DFT results

According to r2SCAN on r2SCAN+rVV10 geometries, a surface Zr atom (bonded to 6 O, and to O of the adsorbate; 1.6 Å below the adsorbate-free surface's top heavy atom) beside the adsorbed product of the step O-Hf(C5H5)(NMe2)2* + H2O → O-Hf(C5H5)(NMe2)(OH)* + HNMe2 (earlier: HfCp(NMe2)3 binds at O-H and loses NMe2 as HNMe2) on hydroxylated monoclinic ZrO<sub>2</sub>(-111) surface (4.5 bridging OH/nm²) (θ = 0.75 nm⁻²) (remark: the product may have lower forms) has a Q<sub>Bader</sub> of Zr (ground state) of 2.66 e and a Zr Bader charge (core-hole state, incl. hole charge) of 2.71 e.